[PW91] GaAlSe3 in Cm: average volume per atom = 23.1 Å³ per atom
[rev-vdW-DF2] SnSSe in P3m1, +1.2% biaxial strain in the (0001) plane: average volume per atom = 24.9 Å³ per atom
[PET-OMat-S (machine-learned potential)] FeTaO4 in P21/c (remark: not the ground state): average volume per atom = 11.5 Å³ per atom
[PET-OMat-S (machine-learned potential)] TaZrC in P3m1: average volume per atom = 15.5 Å³ per atom